DFT results

Formula; Space group; Case; Functional; Theoretical band gap [eV]
NiLaCa₂Sr; P4/mmm; under biaxial strain of -1.5% in the (100) plane; HSE06; 0.0